DFT results

## m-HfO2, scandium–lithium defect pair (Sc_{Hf}–Li_{i})
PBE0 results
association energy ((Sc_{Hf}-Li_{i})¹⁺ formed from Sc_{Hf}⁰ + Li_{i}¹⁺, energy cost of separating the pair): 0.31 eV
association energy ((Sc_{Hf}-Li_{i})⁰ formed from Sc_{Hf}¹⁻ + Li_{i}¹⁺, energy cost of separating the pair): 0.55 eV